Calculated properties

SnInLaY (#216), lattice fixed to that of CaLaInSn
functional: r2SCAN meta-GGA
lowest Γ-point phonon frequency excluding acoustic modes (imaginary reported as negative): 99.28 cm-1

Ga2Hf2La (#139)
functional: SG4
electronic density of states near the Fermi level (within about 0.2 eV): 1.140 states/eV per atom

Li6SrF8 (#148)
functional: r2SCAN meta-GGA
remark: doubtful
harmonic average of the effective mass of holes over crystal directions: 4.454 m0

Ga2InN2As (#156), at 10 gigapascals
functional: HSE06 hybrid DFT
volume per atom: 15.1 A^3/atom

Zr4Te3Se (I4mm)
functional: PET-OMat-S (machine-learned potential)
remark: doubtful: it includes the strain energy of another functional's geometry
ΔH_mix relative to ZrTe (P4/nmm) and ZrSe (P4/nmm): 8.951 meV/atom

Al2In2As3Sb (#25)
functional: r2SCAN+SOC
calculated minimum direct band gap: 0.673 eV

Al2C (#164)
functional: rVV10
volume per atom: 12.5 A^3/atom

Be3ZnSeTe3 (R3m)
functional: HSEsol
calculated bandgap: 2.18 eV

Au2RbCsBr2F4 (#8), lattice fixed to that of CsRbAu2Cl2F4
functional: HSEsol
calculated bandgap: 2.10 eV

Cu6TaVSe8 (P-4m2)
functional: PET-OMat-S (machine-learned potential)
mean phonon thermal conductivity κph at a temperature of 300 K: 4.660 W/m-K
lattice thermal conductivity perpendicular to the c axis at 300 K: 4.606 W/m-K
κL,c(300 K): 4.768 W/m-K
lattice thermal conductivity (κxx + κyy + κzz)/3 at 300 K with one isotope per element: 4.699 W/m-K

Ba2LaNbO6 (R-3), +1.6% biaxial strain in the (0001) plane, other dimensions held
functional: DFT (PBEsol)
ΔE vs. the undeformed cell: 7.637 meV/atom
avg. in-plane stress (+ = tension): 4.635 GPa

NbAu2 (P6/mmm), at 12 GPa
functional: vdW-DF-cx
remark: without LO-TO splitting
ω_max(Γ): 199 cm-1

HfSi (Fm-3m)
functional: DFT (PBEsol)
formation energy per atom: -0.60 eV per atom
measured: HfSi (Pnma): formation enthalpy = -142 kJ/mol, or -0.737 eV/atom (298 K)

AgLiNaSb (#216)
functional: r2SCAN meta-GGA
volume per atom: 20.0 A^3/atom

Zn2CaP2 (#164), biaxially strained by -1.5% in the (0001) plane
functional: DFT (PBEsol)
εzz (z normal to the (0001) plane): 0.844 %

SnMg (#187), lattice fixed to that of InSn
functional: MS2
electronic density of states near the Fermi level (within about 0.2 eV): 0.476 states/eV per atom